{"formula": "surface reaction CH2NC_ads → CH2_ads + CN_ads on Mo5Si3(110), Si termination", "xc": "r²SCAN+rVV10//rev-vdW-DF2", "remark": "the same calculation in rev-vdW-DF2 missed its lab check", "activation barrier from the adsorbed reactant [eV]": 1.13}